Computed values

## rhombohedral Ag2TaNbO6 (R-3, rhombohedral)
DFT-PBE results
directionally averaged hole effective mass (harmonic mean): 1.740 mₑ